Computed values

ωB97M-V/SMD//B3LYP-D4 with 12 explicit outer waters and a learned potential's vibrations gives the aqueous conversion of [GeF(H2O)2]⁺ (trigonal pyramidal, singlet) to [GeF(H2O)3]⁺ (seesaw, singlet) (equation balanced using liquid H2O) (remark: not checked against measurements; unsure by about 10 kJ/mol) a Gibbs energy change under standard-state conditions at 25 °C of 3.0 kJ/mol.

ωB97M-V/SMD//B3LYP-D4 with no outer waters gives the aqueous conversion of [Ir(C6H5N3)(OH)(H2O)4]²⁺ (octahedral, singlet, ligand bound by 1 ring N, protonated at ring N) to [Ir(C6H4N3)(H2O)5]²⁺ (octahedral, singlet, ligand bound by 1 ring N) (balanced by liquid water; ligand, in any protonation state: benzotriazole) (remark: not checked against measurements) a Gibbs energy change under standard-state conditions at 25 °C of 6.2 kJ/mol.

LC-ωPBE-D3(BJ)/SMD//B3LYP-D4 with no outer waters gives the aqueous conversion of [Fe(NO3)(OH)(H2O)4] (octahedral, quintet, ligand bound by 1 O) to [Fe(NO3)(OH)(H2O)2] (trigonal bipyramidal, quintet, ligand bound by 2 O) (balanced by liquid water; ligand, in any protonation state: nitrate) (remark: not checked against measurements) a Gibbs energy change under standard-state conditions at 25 °C of -10.8 kJ/mol.

PBE0-D3(BJ)/SMD//B3LYP-D4 with no outer waters predicts that the aqueous conversion of [Ce(C6H4O2)2(H2O)4]⁻ (distorted dodecahedral, doublet, ligand bound by 4 phenolic O) to [Ce(C6H4O2)2(H2O)2]⁻ (pentagonal pyramidal, doublet, ligand bound by 4 phenolic O) (balanced by liquid water; ligand, in any protonation state: catecholate) (remark: not checked against measurements) has a Gibbs energy change under standard-state conditions at 25 °C of -6.8 kJ/mol.

ωB97M-V/SMD//B3LYP-D4 with no outer waters predicts that the aqueous conversion of [In(C3H7NO2)(OH)(H2O)4]²⁺ (octahedral, singlet, ligand bound by 1 carboxyl O, protonated at amine N) to [In(C3H6NO2)(H2O)4]²⁺ (octahedral, singlet, ligand bound by 1 amine N and 1 carboxyl O) (balanced by liquid water; ligand, in any protonation state: L-alaninate) (remark: not checked against measurements) has a Gibbs energy change under standard-state conditions at 25 °C of -4.9 kJ/mol.

r²SCAN-D4/SMD//B3LYP-D4 with no outer waters gives the aqueous conversion of [Ru(C6H18N4)(H2O)2]³⁺ (octahedral, doublet, ligand bound by 4 amine N) to [Ru(C6H19N4)(OH)(H2O)2]³⁺ (octahedral, doublet, ligand bound by 3 amine N, protonated at amine N) (balanced by liquid water; ligand, in any protonation state: triethylenetetramine) (remark: not checked against measurements) a Gibbs energy change under standard-state conditions at 25 °C of 7.6 kJ/mol.

LC-ωPBE-D3(BJ)/SMD//B3LYP-D4 with no outer waters predicts that the aqueous conversion of [Zr(C4H4O6)(OH)(H2O)4]⁺ (distorted pentagonal bipyramidal, singlet, ligand bound by 1 alcohol O and 1 carboxyl O, protonated at alcohol O and carboxyl O) to [Zr(C4H4O6)(OH)(H2O)5]⁺ (dodecahedral, singlet, ligand bound by 1 alcohol O and 1 carboxyl O, protonated at alcohol O and carboxyl O) (balanced by liquid water; ligand, in any protonation state: L-tartrate) (remark: not checked against measurements) has a Gibbs energy change under standard-state conditions at 25 °C of 20.9 kJ/mol.

ωB97M-V/SMD//B3LYP-D4 with 12 explicit outer waters and a learned potential's vibrations predicts that the aqueous conversion of [Sc(C2H7O7P2)(H2O)6]²⁺ (square antiprismatic, singlet, ligand bound by 2 phosphoryl O, protonated at alcohol O and phosphoryl O ×3) to [Sc(C2H7O7P2)(H2O)7]²⁺ (square antiprismatic, singlet, ligand bound by 1 phosphoryl O, protonated at alcohol O and phosphoryl O ×3) (balanced by liquid water; ligand, in any protonation state: 1-hydroxyethane-1,1-diphosphonate) (remark: not checked against measurements; unsure by about 10 kJ/mol) has a Gibbs energy change under standard-state conditions at 25 °C of 35.0 kJ/mol.

LC-ωPBE-D3(BJ)/SMD//B3LYP-D4 with no outer waters gives the aqueous conversion of [Sb(O2)(OH)5]²⁻ (octahedral, singlet, ligand bound by 1 O) to [SbO(HO2)(OH)4]²⁻ (octahedral, singlet, ligand bound by 1 O, protonated at O) (balanced by liquid water; ligand, in any protonation state: peroxide) (remark: not checked against measurements) a Gibbs energy change under standard-state conditions at 25 °C of -1.1 kJ/mol.

PBE0-D3(BJ)/SMD//B3LYP-D4 with no outer waters gives the aqueous conversion of [Sn(C2H7NO)(OH)(H2O)]⁺ (distorted seesaw, singlet, ligand bound by 1 alcohol OH and 1 amine N, protonated at coordinated alcohol O) to [Sn(C2H6NO)(H2O)2]⁺ (seesaw, singlet, ligand bound by 1 alcohol O and 1 amine N) (balanced by liquid water; ligand, in any protonation state: ethanolamine) (remark: not checked against measurements) a Gibbs energy change under standard-state conditions at 25 °C of 3.1 kJ/mol.

PBE0-D3(BJ)/SMD//B3LYP-D4 with no outer waters gives the aqueous conversion of [Zr(C4H3O6)(OH)2(H2O)2]⁻ (distorted pentagonal bipyramidal, singlet, ligand bound by 1 alcohol O, 1 alcohol OH and 1 carboxyl O, protonated at coordinated alcohol O) to [Zr(C4H3O6)(OH)2(H2O)]⁻ (octahedral, singlet, ligand bound by 1 alcohol O and 2 carboxyl O, protonated at alcohol O) (balanced by liquid water; ligand, in any protonation state: L-tartrate) (remark: not checked against measurements) a Gibbs energy change under standard-state conditions at 25 °C of -21.4 kJ/mol.

PBE0-D3(BJ)/SMD//B3LYP-D4 with no outer waters predicts that the aqueous conversion of [Ce(CH3O3S)(H2O)8]²⁺ (tricapped trigonal prismatic, doublet, ligand bound by 1 sulfuryl O) to [Ce(CH3O3S)(H2O)7]²⁺ (square antiprismatic, doublet, ligand bound by 1 sulfuryl O) (balanced by liquid water; ligand, in any protonation state: methanesulfonate) (remark: not checked against measurements) has a Gibbs energy change under standard-state conditions at 25 °C of -7.4 kJ/mol.